PET-OMAD-S (machine-learned potential) run on Ag3TlGa2S6 (I-4), on the lattice of Ag3TlGa2Se6 finished: elastic constant C44 = 27.07 GPa, Poisson's ratio (Hill average) = 0.233, longitudinal speed of sound in a polycrystal = 3.464 km/s, transverse speed of sound in a polycrystal = 2.044 km/s, elastic Debye temperature = 228.7 K
MACE-MPA-0 (machine-learned potential) run on Nb2NiCo3 (R-3m) finished: elastic constant C44 = 73.44 GPa, Poisson's ratio (Hill average) = 0.349, longitudinal speed of sound in a polycrystal = 6.121 km/s, transverse speed of sound in a polycrystal = 2.951 km/s, elastic Debye temperature = 421.7 K
PET-MAD-S 1.6 (machine-learned potential) run on Ba4AsTe2I (I4/mmm, tetragonal) finished: elastic constant C44 = 11.09 GPa, Poisson's ratio (Hill average) = 0.255, longitudinal speed of sound in a polycrystal = 3.197 km/s, transverse speed of sound in a polycrystal = 1.834 km/s, elastic Debye temperature = 173.6 K
MACE-MPA-0 (machine-learned potential) run on Co3Rh5 (P4/mmm) finished: elastic constant C44 = 156.7 GPa, Poisson's ratio (Hill average) = 0.280, longitudinal speed of sound in a polycrystal = 6.033 km/s, transverse speed of sound in a polycrystal = 3.336 km/s, elastic Debye temperature = 468.0 K
MACE-MPA-0 (machine-learned potential) run on Ti3Fe4 (I4/mmm, tetragonal) finished: elastic constant C44 = 79.08 GPa, Poisson's ratio (Hill average) = 0.295, longitudinal speed of sound in a polycrystal = 5.957 km/s, transverse speed of sound in a polycrystal = 3.214 km/s, elastic Debye temperature = 447.4 K
PET-OMat-S (machine-learned potential) run on W5RuNi2 (P-4m2) finished: elastic constant C44 = 71.23 GPa, Poisson's ratio (Hill average) = 0.331, longitudinal speed of sound in a polycrystal = 5.060 km/s, transverse speed of sound in a polycrystal = 2.545 km/s, elastic Debye temperature = 347.4 K
PET-OMat-S (machine-learned potential) run on Mg3Y4Ga (P4/mmm) finished: elastic constant C44 = 42.60 GPa, Poisson's ratio (Hill average) = 0.273, longitudinal speed of sound in a polycrystal = 4.388 km/s, transverse speed of sound in a polycrystal = 2.453 km/s, elastic Debye temperature = 273.8 K
PET-OMat-S (machine-learned potential) run on Fe2InS2 (I4/mmm) finished: elastic constant C44 = 5.71 GPa, Poisson's ratio (Hill average) = 0.350
MACE-MPA-0 (machine-learned potential) run on Mg3SnSeTe3 (R3m, rhombohedral) finished: elastic constant C44 = 25.99 GPa, Poisson's ratio (Hill average) = 0.270, longitudinal speed of sound in a polycrystal = 3.811 km/s, transverse speed of sound in a polycrystal = 2.140 km/s, elastic Debye temperature = 236.4 K
MACE-MPA-0 (machine-learned potential) run on CaAgZnSi2 (I-4m2) finished: elastic constant C44 = 38.42 GPa, Poisson's ratio (Hill average) = 0.282, longitudinal speed of sound in a polycrystal = 5.003 km/s, transverse speed of sound in a polycrystal = 2.757 km/s, elastic Debye temperature = 344.4 K
MACE-MPA-0 (machine-learned potential) run on TaPt2Al5 (I4/mmm, tetragonal), on the lattice of TaNi2Al5 finished: elastic constant C44 = 115.4 GPa, Poisson's ratio (Hill average) = 0.340, longitudinal speed of sound in a polycrystal = 6.123 km/s, transverse speed of sound in a polycrystal = 3.013 km/s, elastic Debye temperature = 418.3 K
MACE-MPA-0 (machine-learned potential) run on V4CrIr5 (P4/mmm, tetragonal) finished: elastic constant C44 = 122.0 GPa, Poisson's ratio (Hill average) = 0.301, longitudinal speed of sound in a polycrystal = 5.428 km/s, transverse speed of sound in a polycrystal = 2.894 km/s, elastic Debye temperature = 402.3 K
SevenNet-l3i5 (machine-learned potential) run on In3Al3P2As4 (P3m1) finished: elastic constant C44 = 24.71 GPa, Poisson's ratio (Hill average) = 0.286, Vickers hardness (empirical estimate) = 4.407 GPa, longitudinal speed of sound in a polycrystal = 4.772 km/s, transverse speed of sound in a polycrystal = 2.613 km/s, elastic Debye temperature = 294.8 K
r²SCAN run on CrIn12 (Im-3) (remark: not the ground state) finished: elastic constant C44 = 9.56 GPa, largest spin moment on one atom = 4.085 μB, Poisson's ratio (Hill average) = 0.394, longitudinal speed of sound in a polycrystal = 2.790 km/s, transverse speed of sound in a polycrystal = 1.166 km/s, elastic Debye temperature = 134.3 K
PBEsol run on Na5CoSeO2 (P4/mmm) finished: elastic constant C44 = 14.06 GPa, largest spin moment on one atom = 1.733 μB, Poisson's ratio (Hill average) = 0.276, longitudinal speed of sound in a polycrystal = 4.784 km/s, transverse speed of sound in a polycrystal = 2.662 km/s, elastic Debye temperature = 329.9 K
PET-OMat-S (machine-learned potential) run on LaPdGa2Si (I4mm) finished: elastic constant C44 = 49.59 GPa, Poisson's ratio (Hill average) = 0.282, longitudinal speed of sound in a polycrystal = 4.532 km/s, transverse speed of sound in a polycrystal = 2.499 km/s, elastic Debye temperature = 306.4 K
rev-vdW-DF2 run on Pt3SSe5 (P31m, trigonal) finished: elastic constant C44 = 34.79 GPa, Poisson's ratio (Hill average) = 0.241
PET-OMat-S (machine-learned potential) run on SrMn2Al9 (P6/mmm, hexagonal) (remark: doubtful: it relaxed to a cell whose proportions differ from the given one's by over 8%) finished: elastic constant C44 = 60.15 GPa, Poisson's ratio (Hill average) = 0.237, longitudinal speed of sound in a polycrystal = 5.966 km/s, transverse speed of sound in a polycrystal = 3.504 km/s, elastic Debye temperature = 441.0 K
SevenNet-l3i5 (machine-learned potential) run on CuNi4In (P-6m2) finished: elastic constant C44 = 10.68 GPa, Poisson's ratio (Hill average) = 0.403
SevenNet-l3i5 (machine-learned potential) run on La2PtSb2 (P63/mmc, hexagonal) finished: elastic constant C44 = 28.34 GPa, Poisson's ratio (Hill average) = 0.352, longitudinal speed of sound in a polycrystal = 3.445 km/s, transverse speed of sound in a polycrystal = 1.648 km/s, elastic Debye temperature = 178.0 K
SevenNet-l3i5 (machine-learned potential) run on Co4Fe3Ni (P-4m2) finished: elastic constant C44 = 130.6 GPa, Poisson's ratio (Hill average) = 0.337
MACE-MPA-0 (machine-learned potential) run on Al7N5As2 (R3m, rhombohedral) finished: elastic constant C44 = 6.60 GPa, Poisson's ratio (Hill average) = 0.369
PET-OMat-S (machine-learned potential) run on Cr4Zn2CN (P-3m1, trigonal) finished: elastic constant C44 = 95.13 GPa, Poisson's ratio (Hill average) = 0.241, longitudinal speed of sound in a polycrystal = 6.118 km/s, transverse speed of sound in a polycrystal = 3.575 km/s, elastic Debye temperature = 528.4 K
EAM (force field) run on Fe7Pd (I4/mmm) finished: elastic constant C44 = 111.0 GPa, Poisson's ratio (Hill average) = 0.314, longitudinal speed of sound in a polycrystal = 5.676 km/s, transverse speed of sound in a polycrystal = 2.958 km/s, elastic Debye temperature = 430.4 K
PET-OMat-S (machine-learned potential) run on ZrRuZn5 (P4/mmm, tetragonal) finished: elastic constant C44 = 54.97 GPa, Poisson's ratio (Hill average) = 0.334, longitudinal speed of sound in a polycrystal = 4.491 km/s, transverse speed of sound in a polycrystal = 2.240 km/s, elastic Debye temperature = 289.9 K
MACE-MPA-0 (machine-learned potential) run on Hf2CoN2 (I4/mmm, tetragonal) finished: elastic constant C44 = 108.3 GPa, Poisson's ratio (Hill average) = 0.281, longitudinal speed of sound in a polycrystal = 5.454 km/s, transverse speed of sound in a polycrystal = 3.008 km/s, elastic Debye temperature = 440.2 K
PET-OMat-S (machine-learned potential) run on Na3LaCl6 (R3, rhombohedral) finished: elastic constant C44 = 8.16 GPa, Poisson's ratio (Hill average) = 0.326, longitudinal speed of sound in a polycrystal = 3.446 km/s, transverse speed of sound in a polycrystal = 1.752 km/s, elastic Debye temperature = 191.3 K
MACE-MPA-0 (machine-learned potential) run on La2NiCd4Ge2 (I4/mmm, tetragonal) finished: elastic constant C44 = 26.12 GPa, Poisson's ratio (Hill average) = 0.263, longitudinal speed of sound in a polycrystal = 3.529 km/s, transverse speed of sound in a polycrystal = 2.001 km/s, elastic Debye temperature = 229.1 K
GFN1-xTB (tight binding) run on GaAl3P3Bi (R3m, rhombohedral) finished: elastic constant C44 = 22.35 GPa, Poisson's ratio (Hill average) = 0.309, longitudinal speed of sound in a polycrystal = 4.902 km/s, transverse speed of sound in a polycrystal = 2.579 km/s, elastic Debye temperature = 293.9 K
EAM (force field) run on Ta4Ni3 (P6/mmm, hexagonal) finished: elastic constant C44 = 15.22 GPa, Poisson's ratio (Hill average) = 0.375, longitudinal speed of sound in a polycrystal = 3.712 km/s, transverse speed of sound in a polycrystal = 1.660 km/s, elastic Debye temperature = 227.5 K
PET-OMat-S (machine-learned potential) run on PuOs2Ge2 (I4/mmm, tetragonal) finished: elastic constant C44 = 63.73 GPa, Poisson's ratio (Hill average) = 0.331, longitudinal speed of sound in a polycrystal = 4.011 km/s, transverse speed of sound in a polycrystal = 2.015 km/s, elastic Debye temperature = 255.7 K
PBEsol run on WMnFeAl (F-43m, cubic) finished: elastic constant C44 = 152.5 GPa, Poisson's ratio (Hill average) = 0.262, longitudinal speed of sound in a polycrystal = 6.529 km/s, transverse speed of sound in a polycrystal = 3.710 km/s, elastic Debye temperature = 533.5 K